Simulation summary

formula & symmetry & case & measured & method & remark & result \\
\hline
YNi2Zn & Pmma & +2.4% shear strain between [100] and [001] & - & PBEsol & - & density of states within about 0.2 eV of the Fermi energy 0.702 states/eV per atom; energy relative to the unstrained structure 0.458 meV/atom; tangential stress 0.470 GPa \\
Li7Cu & Fmmm & - & - & r2SCAN+rVV10 & - & density of states within about 0.2 eV of the Fermi energy 0.410 states/eV per atom \\
Zr6RuSi2 & P-62m & - & - & OFR2 & - & density of states within about 0.2 eV of the Fermi energy 1.086 states/eV per atom \\
WCu4 & I4/m & on the lattice of WNi4 & - & r2SCAN+rVV10 & - & density of states within about 0.2 eV of the Fermi energy 0.810 states/eV per atom \\
Ni3B2 & Immm & - & - & r²SCAN & - & density of states within about 0.2 eV of the Fermi energy 0.366 states/eV per atom \\
Ru3Ni2Al5 & P2/m & - & - & r²SCAN & - & density of states within about 0.2 eV of the Fermi energy 0.197 states/eV per atom \\
HfWMn4 & F-43m & +3% uniaxial strain along [111] & - & PBEsol & doubtful: the average over energy may be far from the value at the Fermi level itself, and can even change the other way & density of states within about 0.2 eV of the Fermi energy 1.622 states/eV per atom \\
MnTiSb2 & P-3m1 & on the lattice of MnHfSb2 & - & SCAN & - & density of states within about 0.2 eV of the Fermi energy 0.377 states/eV per atom; Fermi-surface average of v_F 3.825 10⁵ m/s; degree of spin polarisation around E_F 7.88 %; largest on-site spin moment 4.049 Bohr magnetons \\
NbW & Cmmm & - & - & WC & - & density of states within about 0.2 eV of the Fermi energy 0.645 states/eV per atom; Fermi-surface average of v_F 7.323 10⁵ m/s \\
Cu3In & Fm-3m & - & - & PBEsol+SOC & - & density of states within about 0.2 eV of the Fermi energy 0.269 states/eV per atom; Fermi-surface average of v_F 12.27 10⁵ m/s \\
Co2CuAl4 & R-3m & - & - & PBEsol & - & density of states within about 0.2 eV of the Fermi energy 0.344 states/eV per atom; G_VRH 85.53 GPa; Young's modulus E in the Hill approximation 214.8 GPa; elastic stiffness coefficient c11 279.9 GPa; elastic stiffness coefficient c12 105.2 GPa; elastic stiffness coefficient c13 74.05 GPa \\
BaAg2 & P6/mmm & - & - & MS2 & - & density of states within about 0.2 eV of the Fermi energy 0.424 states/eV per atom; Fermi-surface average of v_F 5.771 10⁵ m/s \\
EuZnSbF & P4/nmm & +1.5% shear strain between [001] and [100] & - & v2-sregTM & - & density of states within about 0.2 eV of the Fermi energy 2.132 states/eV per atom; degree of spin polarisation around E_F 98.82 %; largest on-site spin moment 6.554 Bohr magnetons \\
Ta5WCo4 & P4/mmm & at 3 GPa & - & HSE06 & - & density of states within about 0.2 eV of the Fermi energy 0.716 states/eV per atom \\
MnTe2 & R-3m & -2.4% biaxial strain in the (0001) plane & unstrained MnTe2 (pyrite, Pa-3): ordered moment 5 μB (for Mn) & LDA & - & density of states within about 0.2 eV of the Fermi energy 0.724 states/eV per atom; degree of spin polarisation around E_F -24.05 %; largest on-site spin moment 2.708 Bohr magnetons \\
CoNiCu3Al5 & P4mm & - & - & PBEsol & - & density of states within about 0.2 eV of the Fermi energy 0.266 states/eV per atom; degree of spin polarisation around E_F -9.01 %; largest on-site spin moment 0.559 Bohr magnetons \\